DFT (PBEsol) run on TiRh5 [Cmmm, orthorhombic] (remark: without LO-TO splitting) finished: top optical phonon = 261 cm⁻¹